Calculated properties

Al3CuNiY3Zn (space group #174) by DFT-r2SCAN → D_calc 5.161 g/cm³, mean distance to the closest neighbouring atom 2.713 Å, lattice parameter a 6.984 Å, lattice parameter c 4.078 Å, ⟨d_NN⟩ (Zn site, 9-fold coordination) 2.901 Å
Hg3KNa2PSb (space group #160) by DFT-r2SCAN → D_calc 5.702 g/cm³, mean distance to the closest neighbouring atom 2.819 Å, lattice parameter a 6.467 Å, lattice parameter c 20.25 Å, mean radius of the first coordination shell around the mercury site 2.442 Å
Al4AsSb3 (space group R3m) by DFT-r2SCAN → D_calc 4.096 g/cm³, mean distance to the closest neighbouring atom 2.591 Å, lattice parameter a 4.281 Å, lattice parameter c 41.99 Å, ⟨d_NN⟩ (Al site, 4-fold coordination) 2.624 Å
C2CuV4Zn (space group #187) by DFT-r2SCAN → D_calc 6.403 g/cm³, mean distance to the closest neighbouring atom 2.169 Å, lattice parameter a 2.876 Å, lattice parameter c 12.91 Å, ⟨d_NN⟩ (Zn site, 12-fold coordination) 2.803 Å
Pt2S4Se3Sn2Te (space group #8) by r²SCAN+D3(BJ) → D_calc 6.614 g/cm³, mean distance to the closest neighbouring atom 2.484 Å, lattice parameter a 11.75 Å, lattice parameter b 7.469 Å, lattice parameter c 8.514 Å, β (conventional cell) 131.2 deg
AuLa3Ni2 (space group #123) by DFT-PBEsol → D_calc 8.961 g/cm³, mean distance to the closest neighbouring atom 3.053 Å, lattice parameter a 3.546 Å, lattice parameter c 10.77 Å, ⟨d_NN⟩ (La site, 14-fold coordination) 3.290 Å
NbN (space group R3m) by DFT-r2SCAN → D_calc 8.218 g/cm³, mean distance to the closest neighbouring atom 2.208 Å, lattice parameter a 2.967 Å, lattice parameter c 17.01 Å, ⟨d_NN⟩ (Nb site, 6-fold coordination) 2.223 Å; vs experiment: NbN (δ, cubic, Fm-3m): density 8.3 g/cm³
Ag3Al2Cu (space group #6) by DFT-PBEsol → D_calc 8.033 g/cm³, mean distance to the closest neighbouring atom 2.661 Å, lattice parameter a 4.135 Å, lattice parameter b 3.595 Å, lattice parameter c 6.445 Å, β (conventional cell) 107.9 deg
AgAsCu2Se4 (space group #31) by DFT-PBEsol → D_calc 5.863 g/cm³, mean distance to the closest neighbouring atom 2.394 Å, lattice parameter a 8.043 Å, lattice parameter b 6.752 Å, lattice parameter c 6.528 Å, ⟨d_NN⟩ (Se site, 4-fold coordination) 2.440 Å
B4PN3 (space group Imm2) by r²SCAN+rVV10 → D_calc 2.223 g/cm³, mean distance to the closest neighbouring atom 1.503 Å, lattice parameter a 5.382 Å, lattice parameter b 6.952 Å, lattice parameter c 4.641 Å, mean interatomic distance between nitrogen and its 3 nearest neighbouring atoms 1.483 Å
NaO2Sc (space group #166) by DFT-HSE06 → D_calc 2.925 g/cm³, mean distance to the closest neighbouring atom 2.111 Å, lattice parameter a 3.221 Å, lattice parameter c 18.94 Å, mean interatomic distance between sodium and its 2 nearest neighbouring atoms 2.102 Å
rock-salt HgS (space group Fm-3m) by r²SCAN+rVV10 → D_calc 9.365 g/cm³, mean distance to the closest neighbouring atom 2.742 Å, lattice parameter a 5.485 Å, ⟨d_NN⟩ (Hg site, 6-fold coordination) 2.742 Å; vs experiment: HgS (alpha, P3121): density 8.1 g/cm³ (298 K)